DFT results

According to HSE06+D3(BJ), C2F6O3 (P-1, no. 2) (at 4.5 gigapascals) has a lowest zone-center optical phonon frequency (negative if imaginary) of 54.44 cm⁻¹.

According to HSE06, Au3VSe4 (P-43m, no. 215) (+1.5% biaxial strain in (110), no Poisson relaxation) has a lowest zone-center optical phonon frequency (negative if imaginary) of 29.60 cm⁻¹.

According to HISS, Ca2Cu2SiGe (P-6m2) (remark: doubtful: it relaxed to a cell whose proportions differ from the given one's by over 8%) has a volume per atom of 21 A^3/atom.

At the HSE06 level, Y2OH4 (R-3m, no. 166) shows a formation enthalpy of -1.4 eV atom⁻¹.

At the GAM level, Sr2As (I4/mmm, no. 139) shows a volume per atom of 35 A^3/atom.

At the GGA-PBEsol level, Ba2CoGa (R3m, no. 160) (fixed Ba2PtGa cell) shows a lowest zone-center optical phonon frequency (negative if imaginary) of 41.23 cm⁻¹.

At the rev-vdW-DF2 level, Zr2ZnGa3 (R-3m, no. 166) shows a volume per atom of 17 A^3/atom.

According to HSE06, Sr2Zn2Al (Immm, no. 71) has a calculated energy gap of 0.0 eV.

According to GGA-PBEsol, ScTiMo4 (F-43m, no. 216) has a volume per atom of 17 A^3/atom.

At the r2SCAN+D3(BJ) level, SiN2 (Pa-3, no. 205) shows a volume per atom of 7 A^3/atom.

According to HISS, Sc5Al2N7 (R-3m, no. 166) has a calculated lowest direct band-gap energy E_dir of 3.097 eV.

According to GGA-PBEsol, ScGe (Cmcm) (+1.5% shear strain between [001] and [100]) has a lowest zone-center optical phonon frequency (negative if imaginary) of 113.7 cm⁻¹.

According to PET-OMat-S (machine-learned potential), Ti2Si (I4/mcm, no. 140) has an energy per atom referenced to the P-62m structure of -26.43 meV per atom.

According to r²SCAN, CaNiCu2 (R3m) has a lowest zone-center optical phonon frequency (negative if imaginary) of 91.69 cm⁻¹.

According to r²SCAN, Cd3ZnS2Te2 (R3m) (remark: doubtful) has a lattice thermal conductivity in the c direction at 300 K of 2.951 W/m-K.

According to HSE06, Ni2In (Fd-3m, no. 227) has a density of states within about 0.2 eV of the Fermi energy of 0.751 states/eV per atom.